Calculated properties

- TiHfN2 (Pmmn): DFT (PBEsol) volume 10.4 Å³ per atom
- Al6CuNi2Pt (P3m1): PET-OMat-S (machine-learned potential) shear modulus (Hill average) 74.53 GPa, Young's modulus (Hill average) 187.1 GPa, elastic constant C11 219.1 GPa, elastic constant C12 85.41 GPa, elastic constant C13 66.15 GPa, elastic constant C33 274.0 GPa
- Ti2LaKO6 (P4/mmm), Ba_La, 1 out of 4: SevenNet-l3i5 (machine-learned potential) substitution energy 3.57 eV
- Pb4SeS3 (Pm-3m): PW91 (remark: doubtful: it includes the strain energy of another functional's geometry) energy of mixing from PbSe and PbS in the Fm-3m structure 9.815 meV/atom
- AlInPAs (R3m), Se_As, 1 out of 7: MACE-MPA-0 (machine-learned potential) substitution energy -0.27 eV
- hcp Ag(0001) surface (P63/mmc), film 9.4 angstroms in thickness: SCC-DFTB (tight binding) calculated band gap 0.00 eV [lab value: bulk Ag (Fm-3m): band gap 0 eV (a metal, no gap)]
- ZrHfS2Se2 (Pm), Sb_Se (next to 2 Hf and 1 Zr), 1 out of 8: r2SCAN+rVV10 calculated widest gap near the Fermi level 0.220 eV, calculated gap between filled and empty levels 0.000 eV
- MnP-type NiSi (Pnma): revPBE (remark: doubtful: it includes the strain energy of another functional's geometry) energy of formation -0.44 eV per atom [lab value: formation enthalpy -89.6 kJ/mol (298 K)]